{"compound": "K2AsPH2", "space_group": "P1", "method": "r²SCAN50", "remark": "doubtful: it includes the strain energy of another functional's geometry", "energy relative to the composition-weighted average of KPH and KAsH in their P1 forms [meV/atom]": 3.907}